Computed values

the YCo4B (0001) surface [P6/mmm] (terminated by 3 Co, with YB2 beneath) was studied in r²SCAN, where its work function φ equals 4.5 eV.

The (10-11) surface of Y3Ru4Al12 [P63/mmc] (ending in 3 Al (out of 4 Al) over Al) was studied in r²SCAN, where its work function φ equals 4.1 eV.

the ScInTe2 (01-12) surface [R3m] (Te-terminated, with Sc, Te and In beneath) was studied in r²SCAN+rVV10, where its work function φ equals 4.9 eV.

The (110) surface of C15 ScIr2 [Fd-3m] (ending in ScIr over Ir) was studied in r²SCAN, where its work function φ equals 3.9 eV.